compound; space group; system; theory; result; lab value
ordered Zr0.5Hf0.5WSi2; Pmm2; P = 4 GPa; DFT (r2SCAN); "cell parameter a 3.222 Å; unit cell dimension b 7.853 Å; unit cell dimension c 5.032 Å; ρ 9.778 g/cm^3; avg. NN distance r_NN 2.575 Å; average nearest-neighbor distance at the 12-coordinate Hf site 2.869 Å"; -
HfPtSe3Te; P3m1; -1% isotropic strain within the (0001) plane; PBE+D3(BJ); "cell parameter a 3.753 Å; unit cell dimension c 11.50 Å; ρ 8.735 g/cm^3; avg. NN distance r_NN 2.624 Å; minimum distance from Te to its nearest neighbors 2.622 Å; maximum first-shell Te–neighbour separation r_max 2.622 Å"; -
GaAlN2; P3m1; -; DFT (r2SCAN); "cell parameter a 3.145 Å; unit cell dimension c 5.096 Å; ρ 4.744 g/cm^3; avg. NN distance r_NN 1.905 Å"; -
NdCoAl4; Pmma; -; DFT-PBE; "cell parameter a 7.685 Å; unit cell dimension b 4.030 Å; unit cell dimension c 6.881 Å"; -
ordered In0.5Ga0.5N; P3m1; -; DFT-PBEsol; "cell parameter a 3.354 Å; unit cell dimension c 16.50 Å; ρ 6.589 g/cm^3; avg. NN distance r_NN 2.005 Å"; -
ordered Cd0.2Zn0.8O; Cm; +1.6% isotropic strain within the (001) plane; DFT-PBEsol; "cell parameter a 11.10 Å; unit cell dimension b 3.329 Å; unit cell dimension c 8.060 Å; ρ 5.933 g/cm^3; avg. NN distance r_NN 1.998 Å; minimum distance from Zn to its nearest neighbors 1.966 Å"; -
Na3TaSb2O9; P-3m1; -; DFT (LDA); "cell parameter a 5.499 Å; unit cell dimension c 6.734 Å; ρ 6.003 g/cm^3; avg. NN distance r_NN 2.102 Å"; -
Ga4Sb3As; Cm; -1% biaxial strain in the (001) plane; DFT-PBE; "cell parameter a 15.84 Å; unit cell dimension b 4.266 Å; unit cell dimension c 7.458 Å; ρ 5.326 g/cm^3; avg. NN distance r_NN 2.586 Å; minimum distance from Sb to its nearest neighbors 2.633 Å"; -
AuLi2AsTe4; P-42m; -2.4% isotropic strain within the (110) plane; DFT-PBEsol; "cell parameter a 6.197 Å; unit cell dimension c 6.078 Å; ρ 5.672 g/cm^3; avg. NN distance r_NN 2.654 Å; minimum distance from Au to its nearest neighbors 2.669 Å; maximum first-shell Au–neighbour separation r_max 2.689 Å"; -
SiSn; Cm; -2% uniaxial strain along [010]; DFT-PBEsol; "cell parameter a 14.02 Å; unit cell dimension b 4.111 Å; unit cell dimension c 6.051 Å; ρ 4.631 g/cm^3; avg. NN distance r_NN 2.477 Å; minimum distance from Si to its nearest neighbors 2.346 Å"; -
LiNa2CuSe2; P-6m2; -; DFT-PBEsol; "cell parameter a 4.155 Å; unit cell dimension c 7.901 Å; ρ 3.857 g/cm^3; avg. NN distance r_NN 2.631 Å; minimum distance from Na to its nearest neighbors 3.095 Å; maximum first-shell Na–neighbour separation r_max 3.120 Å"; -
VOF3; Pnc2; +0.75% biaxial strain in the (100) plane; PBE+D3(BJ); "cell parameter a 4.875 Å; unit cell dimension b 4.961 Å; unit cell dimension c 11.58 Å; ρ 2.939 g/cm^3; avg. NN distance r_NN 1.777 Å; minimum distance from F to its nearest neighbors 1.721 Å"; unstrained VOF3 (phase not stated): density = 2.459 g/cm³ (293 K, pycnometry)